Calculated properties

Crystal & Symmetry & System & Functional & Remark & Result \\
\hline
V$_{6}$Mo$_{2}$Mn & C2/m & (001) slab, 6.3-Å-thick slab & MS1 & doubtful: it includes the strain energy of another functional's geometry & γ$_{surf}$ 3.29 J/m^2 \\
Rb2AuCuTe2 & - & (100) film, about 8 Å thick (on the ordered crystal's own axes), with Tl for the outermost Rb & DFT (r2SCAN) & - & calculated E$_{g}$ (direct) 0.640 eV \\